Simulation summary

Q: What does DFT-r2SCAN give for monoclinic Cd₂(CN₂)F₂ (P2/m, #10)?
A: The volume per atom is 14.8 A^3/atom.

Task: estimate the DFT-r2SCAN result for ThCr2Si2-type BaPd₂As₂.
Answer: D(E_F) 0.424 per eV per atom

Q: What does DFT-r2SCAN give for tetragonal Ce₃Co₇P₅ (I-4m2, #119)?
A: The volume per atom is 14.3 A^3/atom.

Task: estimate the DFT-PBE result for hexagonal LiMn₆Ga₂Ge₄ (P6/mmm, #191).
Answer: volume per atom 14.5 A^3/atom

Q: What does DFT-r2SCAN give for tetragonal Ca₆Ir₂Ge (I4/mcm, #140)?
A: The volume per atom is 26.9 A^3/atom.

Q: What does r2SCAN+rVV10 give for monoclinic CuFeCl₆ (P2/m, #10)?
A: The maximum local magnetic moment is 3.96 μB, the μ_0M is 0.45 T and the lowest energy among non-FM spin configurations, referenced to FM is 4 meV per magnetic atom.

Q: What does DFT-r2SCAN give for tetragonal CsTl₄F₅ (I-4, #82)?
A: The net magnetization is 0.00 μ_B/atom.

Task: estimate the r2SCAN+U result for monoclinic HeCo₂F₆ (C2, #5).
Answer: net magnetization 0.00 μ_B/atom

Task: estimate the DFT-r2SCAN result for triclinic CoCrGe₂O₆(OH)₂ (P1, #1).
Answer: volume per atom 8.2 A^3/atom

As measured, PtSb2 (Pa-3) has a smallest direct gap of 0.4 eV.
Q: What does DFT-HSE06 give for pyrite-type PtSb2 (Pa-3)?
A: The calculated smallest direct gap is 0.31 eV.

Task: estimate the r2SCAN+rVV10, contact part result for monoclinic AgFeCl₆ (P2/m, #10) (element: Fe).
Answer: Fe contact hyperfine field B_c 25.0 T

Task: estimate the DFT-HSE06 result for cubic BaSrCaWO₆ (F-43m, #216).
Answer: calculated energy gap 4.27 eV

Task: estimate the r2SCAN+U result for Ba4MnO5 (Cmc21).
Answer: calculated energy gap 2.21 eV

Task: estimate the DFT-r2SCAN result for cubic Mn₂RuGe (F-43m, #216).
Answer: formation energy -0.22 eV/atom

Task: estimate the PBE0 result for SrPb3F8 (Pm).
Answer: net magnetization 0.00 μ_B/atom

Q: What does DFT-HSE06 give for rhombohedral DySiS₃ (R-3, #148) (remark: 4f levels left out)?
A: The calculated smallest direct gap is 2.20 eV.

Task: estimate the r2SCAN+rVV10 result for monoclinic PoI₄ (C2/c, #15).
Answer: formation energy -0.23 eV/atom

Task: estimate the r2SCAN+rVV10 result for orthorhombic ScGeSi (Cmcm, #63).
Answer: formation energy -0.55 eV/atom

As measured, Tl2SiS3 (P-1) has a band gap of 2.6 eV.
Task: estimate the DFT-HSE06 result for Tl2SiS3 (P-1).
Answer: calculated energy gap 2.61 eV

Q: What does DFT-r2SCAN give for hexagonal TaWC₂ (P6₃/mmc, #194)?
A: The formation energy is -0.20 eV/atom.

Q: What does DFT-r2SCAN give for hexagonal LiTcN₂ (P6₃/mmc, #194)?
A: The formation energy is -0.59 eV/atom.

Q: What does DFT-r2SCAN give for tetragonal NaPt₆Zn₄In (P4/mmm, #123)?
A: The net magnetization is 0.00 μ_B/atom.

Q: What does DFT-HSE06 give for Cs2RbHgF6 (Fm-3m)?
A: The calculated smallest direct gap is 1.22 eV.

Q: What does r2SCAN+U give for Na4Co3O8 (P1) (remark: the magnetic order is undecided)?
A: The maximum local magnetic moment is 2.76 μB and the μ_0M is 0.21 T.